Computed values

TM run on RbCdIrBrCl5 (space group No. 1) finished: ΔH_mix relative to RbCdIrCl6 (P312) and RbCdIrBr6 (P312) = -1.570 meV atom⁻¹